DFT results

Task: estimate the HSE06 hybrid DFT result for Sn₂PbTe₃ (No. 182) (remark: doubtful: the cell and its end members may not have kept one structure).
Answer: alloy formation enthalpy from the P63/mmc parent compounds PbTe and SnTe 3.992 meV/atom